α-quartz SiO2 (P3121) by PET-OMAD-S (machine-learned potential) => lowest zone-center optical phonon frequency (negative if imaginary) 120.0 cm-1